Computed values

DFT-HSE06 run on amorphous InGaZnO4 cooled from the melt at 3 K/ps, O vacancy (charge +1; the missing O was bonded to 2 In, 1 Ga and 1 Zn; nearest metals Ga at 1.5 Å, Zn at 2.0 Å, In at 2.1 Å, In at 2.6 Å and Zn at 3.3 Å) (remark: not checked against measurements; a learned potential made the glass) finished: energy relative to the mean of the two neighbouring charge states (positive if this form is never stable) = 0.38 eV
transition-state theory on HSE06-D3(BJ)//r2SCAN+rVV10 run on amorphous SiO2 with 4.1 OH per nm², (2,4-dimethylpentadienyl)(ethylcyclopentadienyl)ruthenium adsorbed on a full inhibitor layer of bis(dimethylamino)dimethylsilane (bound by SiMe2(NMe2)2 + H* → SiC4H12N* + C2H7N; 2.1 per nm²), less one molecule per cell,, 1.45 nm² cell, gas at 10 Pa (remark: not checked against measurements; one patch of a glass that a learned potential made; the reference layer relaxed to a lower form; the slab has a lower form; with estimated vibrations) finished: log10 of the equilibrium fractional coverage by the intact molecule, ignoring reactions (250 °C) = -6.6
r2SCAN ΔSCF on r2SCAN+rVV10 geometries run on amorphous HfO2 with a surface fluorine density of 6.7 nm⁻², surface Hf atom (bonded to 3 O and 4 F, and to N of the adsorbate; 2.7 Å below the adsorbate-free surface's top heavy atom) beside intact adsorbed aniline, adsorbate coverage of 0.84 per nm² (remark: its lab check passed, but had no case like this; one small patch, and a learned potential made the glass; the surface is metastable, as it has a lower form; less sure for a transition metal in a compound) finished: core-level Hf 4f7/2 binding-energy shift (relative to the substrate's own line) = 0.77 eV, initial-state part of the Hf 4f7/2 shift (relative to the substrate's own line) = 0.61 eV, final-state (screening) part of the Hf 4f7/2 shift (relative to the substrate's own line) = 0.16 eV
r2SCAN+rVV10 run on clean Mo(110), butylamine adsorbed, slab cell with a surface area of 1.12 nm² finished: shortest distance from the molecule's N to the surface's Mo = 2.30 Å, net Bader charge of the adsorbed molecule = -0.02 e